First-principles data

| formula | space group | functional | shear modulus [GPa] | Young's modulus [GPa] |
|---|---|---|---|---|
| BaPd<sub>3</sub>Sn | Imma, no. 74 | r²SCAN | 27 | 72 |
| In4AsSe3 | I4/mmm | r2SCAN+rVV10 | 28 | 73 |
| GaAl7N8 | Cm | r²SCAN | 130 | 323 |
| InCr(BO<sub>3</sub>)<sub>2</sub> | R-3, no. 148 | r²SCAN | 97 | 248 |
| AgCd<sub>2</sub>AlTe<sub>4</sub> | I-42m, no. 121 | r2SCAN+rVV10 | 15 | 41 |
| CuAlGeSe<sub>4</sub> | I-4, no. 82 | r²SCAN | 28 | 70 |
| NaFe<sub>3</sub>Al<sub>9</sub> | C2/m, no. 12 | r²SCAN | 62 | 153 |
| Ba<sub>10</sub>Bi<sub>4</sub>O<sub>3</sub> | I4/mmm, no. 139 | r²SCAN | 19 | 49 |
| Y<sub>6</sub>Ga<sub>2</sub>Al | Immm, no. 71 | r²SCAN | 40 | 98 |
| MnUO<sub>4</sub> (manganese monouranate) | Imma, no. 74 | r2SCAN+U | 53 | 134 |
| RhPtZn<sub>3</sub>Sn<sub>2</sub> | P6<sub>3</sub>/mmc, no. 194 | r²SCAN | 43 | 115 |
| Ba<sub>2</sub>MgAg<sub>3</sub>Bi<sub>4</sub> | P-4m2, no. 115 | r2SCAN+rVV10 | 21 | 55 |